According to HSE06-D3(BJ)//r²SCAN+rVV10 with a CCSD(T) cluster correction, the reaction O-Al(NMe2)2* + NH3 → O-Al(NH2)(NMe2)* + HNMe2 (co-reactant's ligand exchange; following O-H* + Al(NMe2)3 → O-Al(NMe2)2* + HNMe2; the grafted Al is bonded to one O and one OH of the surface) on (101) surface of α-cristobalite SiO₂ with 4.9 Q³ silanols per nm² (calculated in a cell of 1.63 square nanometers) (remark: r2SCAN+rVV10 missed its lab check on barriers; a higher saddle may lie on the way; the saddle covers only a later part of the step) has an activation energy E_a measured from the adsorbed state of 0.10 eV and a saddle-point energy relative to the reactant asymptote of -0.82 eV.